DFT results

Y7TaIr6Au2 [I4mm] (close pair) was studied in PBEsol, where its DOS within ~0.4 eV of E_F equals 0.593 states/eV per atom and its pair association energy (negative favors association) equals -0.637 eV.

The (001) surface of VF3 [Pnma] (7.8 Å film) was studied in HSE06 (remark: doubtful: the result may owe much to the strain of another method's geometry), where its electron affinity (EA) equals 7.36 eV.

Within HSE06, P substituting for Ge (site 2 of 6) in PbSi5Ge6 [P3m1] (1 in 18) is found to have a DOS within ~0.4 eV of E_F of 0.165 states/eV per atom.

RbSr2TaO5 [Immm] was studied in SevenNet-0 (machine-learned potential), where its bulk modulus B_0 equals 90 GPa.

Within GAM, rocksalt HfC is found to have a DOS within ~0.4 eV of E_F of 0.161 states/eV per atom.

Ba12Ni4SiO15 [C2] was studied in BEEF-vdW, where its theoretical HOMO-LUMO gap equals 0.254 eV.

Within HISS, Na3Mn2SbO6 [C2/m] is found to have a theoretical maximum bandgap in the neighbourhood of the Fermi energy of 3.809 eV, a theoretical HOMO-LUMO gap of 3.809 eV and a largest on-site spin moment of 4.472 μ_B.

Within mBJ, Mg3SnSSe3 [Cm] is found to have a lowest photon energy hν with α ≥ 10 μm⁻¹ of 2.554 eV, a reflectance (589 nm) of 27.93 %, an optical constant n at 589 nm of 3.241, an imaginary refractive index (589 nm) of 0.000, an optical constant n at 193 nm of 1.841 and an imaginary refractive index (193 nm) of 1.740.